Computed values

reaction BH3* + Cl* → BH2* + HCl* on Rh(211) precovered with 5.6 Cl per nm², surface cell area 1.07 nm² by RPBE//rev-vdW-DF2 (remark: not checked against measurements) → reaction energy (each species adsorbed separately) -0.17 eV
the reaction SiHCl3* → SiHCl2* + Cl* on Si-terminated Mo3Si(110) precovered with 7.4 Br per nm², 1.35 nm² cell by RPBE//rev-vdW-DF2 (remark: not checked against measurements; an adsorbed state may be short-lived) → reaction energy (each species adsorbed separately) 3.12 eV